DFT results

1. Rb2TeO2F4(110) surface (C2/m, No. 12), 15.6 Å thick layer: r2SCAN meta-GGA electron affinity 2.0 eV
2. cubic BZO, P-for-O substitution (P_O), 1 in every 24 substituted: BEEF-vdW total spin magnetic moment of the cell 1 Bohr magnetons, highest spin moment of any atom 0.320 Bohr magnetons
3. WMoS3Se (Pmc21, No. 26), nanosheet, 1 monolayer: HSE06+D3 (remark: doubtful) ionisation energy 6.3 eV
4. BaSr8As6 (R-3, No. 148): DFT-LDA (remark: doubtful: it includes the strain energy of another functional's geometry) heat of formation -1.1 eV atom⁻¹
5. CrAsTe (P213), neutral As-on-Cr antisite, 24-atom cell, from the pure elements: r²SCAN+rVV10 (remark: doubtful: it includes the strain energy of another functional's geometry) formation energy 1.5 eV
6. Fe5Sn (P-3m1, No. 164): PET-OMat-S (machine-learned potential) shear modulus (VRH average) 51.24 GPa, Hill-averaged Young's modulus 134.8 GPa, stiffness matrix element C11 227.2 GPa, stiffness matrix element C12 86.28 GPa, stiffness matrix element C13 60.32 GPa, stiffness matrix element C33 230.3 GPa
7. Cs3ClBr2 (P-3m1, No. 164): HSE06 hybrid DFT calculated band gap 5.5 eV
8. TiCrC (R3m, No. 160), neutral interstitial Cr (Cr_i), 36-atom supercell, elemental reference states: BLYP (remark: doubtful: it includes the strain energy of another functional's geometry) formation energy 3.5 eV